First-principles data

## InGa4Sb2P3 (#8)
LDA results
remark: doubtful: it includes the strain energy of another functional's geometry
energy of mixing from InGa4Sb5 and InGa4P5 in the Imm2 structure: 40.47 meV/atom